- gas-phase reaction Ga(SMe)3 → Ga(SMe)2 + SMe: PBE0-D3(BJ) d(Ga-S) to the leaving ligand in the reactant 2.182 Å, total bond order to the leaving ligand (Wiberg-Mayer analysis) 1.07, relaxed force constant of the breaking bond 218 N/m, Bader charge of the leaving ligand in the reactant -0.42 e, unrelaxed electronic dissociation energy 333 kJ mol⁻¹
- gas-phase reaction GaCl2(StBu) → GaCl2 + StBu: PBE0-D3(BJ) d(Ga-S) to the leaving ligand in the reactant 2.155 Å, total bond order to the leaving ligand (Wiberg-Mayer analysis) 1.15, relaxed force constant of the breaking bond 238 N/m, Bader charge of the leaving ligand in the reactant -0.32 e, unrelaxed electronic dissociation energy 330 kJ mol⁻¹
- the gas-phase reaction Ga(SH)3 → Ga(SH)2 + SH: PBE0-D3(BJ) d(Ga-S) to the leaving ligand in the reactant 2.186 Å, total bond order to the leaving ligand (Wiberg-Mayer analysis) 1.07, relaxed force constant of the breaking bond 219 N/m, Bader charge of the leaving ligand in the reactant -0.43 e, unrelaxed electronic dissociation energy 348 kJ mol⁻¹
- the gas-phase reaction GaCl3(SMe2) → GaCl3 + Me2S: PBE0-D3(BJ) d(Ga-S) to the leaving ligand in the reactant 2.408 Å, total bond order to the leaving ligand (Wiberg-Mayer analysis) 0.54, relaxed force constant of the breaking bond 90 N/m, Bader charge of the leaving ligand in the reactant 0.21 e, unrelaxed electronic dissociation energy 155 kJ mol⁻¹